Computed values

Compound; Space group; System; Functional; E_f [eV]
PtSnTe₄; P2/m; neutral Sn vacancy (VSn), 24-atom supercell, elemental reference states; optB88-vdW; 1.50